{"compound": "orthorhombic MgRh2Y3", "space_group": "Ibam", "method": "r2SCAN", "states at the Fermi level [per eV per atom]": 0.46}
{"compound": "Ti5NiPd4", "space_group": "P4/mmm", "method": "r2SCAN", "states at the Fermi level [per eV per atom]": 0.89}
{"compound": "tetragonal CoCrNi2", "space_group": "I-4m2", "method": "r2SCAN", "states at the Fermi level [per eV per atom]": 0.97}
{"compound": "monoclinic Ag2GaY8", "space_group": "C2/m", "method": "r2SCAN", "states at the Fermi level [per eV per atom]": 0.59}